Task: estimate the Meep, on r2SCAN+U with the gap of HSE06 result for double perovskite barium manganese tungstate (gap: HSE06, wavelength: 285, period: 100, width: 30, height: 150).
Answer: wire-grid polarizer extinction ratio at 285 nm 0.4 dB and transmittance of the wire-grid polariser at a wavelength of 285 nm 98 %